{"formula": "Y₂InP", "sg": "R-3m, rhombohedral", "xc": "DFT-PBEsol", "c33 [GPa]": 97.26, "c44 [GPa]": 43.54, "Drude plasma energy ħω_p averaged over directions [eV]": 3.700, "bare in-plane plasma frequency ω_p,ab [eV]": 4.039, "unscreened plasma frequency along c [eV]": 2.905, "ρ_0λ averaged over transport directions [10⁻¹⁶ Ω m²]": 19.05}
{"formula": "In2Al3As5", "sg": "R-3m", "xc": "MGGAC", "density of states N(E) averaged over approximately E_F ± 0.2 eV [states/eV per atom]": 0.395}